Computed values

When orthorhombic Bi$_2$FeSbO$_8$ (space group Cmmm) is calculated with DFT-HSE06, the calculated electronic band gap is 0.00 eV.
We ran DFT-HSE06 on monoclinic Fe$_2$VSe$_4$ (space group Cm) and found that its calculated electronic band gap is 0.74 eV.
When K3U2PuS6 (space group C2/m) is calculated with DFT-HSE06, the calculated electronic band gap is 0.60 eV.
When tetragonal EuCoGeN (space group P4/nmm) is calculated with DFT-HSE06, the calculated electronic band gap is 0.00 eV.
We ran GW (G0W0@r2SCAN) on PbZrO3 (space group R-3) and found that its calculated electronic band gap is 4.43 eV.
When Li2HgZrF8 (space group I-4) is calculated with DFT-HSE06, the calculated electronic band gap is 6.12 eV.
We ran r2SCAN+U on Ba2AgNi3F12 (space group C2/m) and found that its calculated electronic band gap is 0.73 eV.
When PbPdF4 (space group I4/mcm) is calculated with DFT-HSE06, the calculated electronic band gap is 3.05 eV.
When trigonal NiPtRhO$_6$ (space group P$\bar{3}$1c) is calculated with DFT-HSE06, the calculated electronic band gap is 0.00 eV.
When cubic K$_2$AgCuF$_6$ (space group Fm$\bar{3}$m) is calculated with DFT-HSE06, the calculated electronic band gap is 1.22 eV.
When tetragonal Li$_6$Si$_2$O$_7$ (space group P$\bar{4}$2$_1$m) is calculated with DFT-HSE06, the calculated electronic band gap is 6.71 eV.
When C17H16INO2 (space group P21) is calculated with DFT-HSE06, the calculated electronic band gap is 3.78 eV.
We ran r2SCAN+U on monoclinic Co$_2$V$_2$O$_7$ (space group P2$_1$/c) and found that its calculated electronic band gap is 2.57 eV.
When monoclinic BaSrSn$_2$Se$_4$ (space group P2/m) is calculated with DFT-HSE06, the calculated electronic band gap is 1.55 eV.
When orthorhombic MgIn$_4$Bi$_2$ (space group Cmmm) is calculated with DFT-HSE06, the calculated electronic band gap is 0.00 eV.
When TaZn2 (space group P63/mmc) is calculated with DFT-r2SCAN, the calculated electronic band gap is 0.00 eV.
When monoclinic MgMn$_3$TiO$_8$ (space group Cm) is calculated with DFT-HSE06, the calculated electronic band gap is 2.57 eV.
When rhombohedral LaHIBr (space group R3m) is calculated with DFT-HSE06, the calculated electronic band gap is 4.33 eV.
We ran DFT-HSE06 on rhombohedral Bi$_2$ZnMnO$_6$ (space group R3) and found that its calculated electronic band gap is 2.56 eV.
When tetragonal Zn$_2$TeSe (space group P$\bar{4}$m2) is calculated with GW (G0W0@r2SCAN), the calculated electronic band gap is 2.29 eV. As measured, ZnSe0.5Te0.5 (alloy, F-43m) has a band gap of 2.12 eV.
We ran DFT-HSE06 on cubic GdAg$_6$O$_8$Cl (space group Fm$\bar{3}$m) and found that its calculated electronic band gap is 0.00 eV.
When rhombohedral Ti$_4$MoC$_4$N (space group R$\bar{3}$m) is calculated with DFT-r2SCAN, the calculated electronic band gap is 0.00 eV.
We ran GW (G0W0@r2SCAN) on CaMnF4 (space group I4/mcm) and found that its calculated electronic band gap is 7.28 eV.
We ran DFT-r2SCAN on hexagonal Mo$_4$AlGeC$_2$ (space group P$\bar{6}$m2) and found that its calculated electronic band gap is 0.00 eV.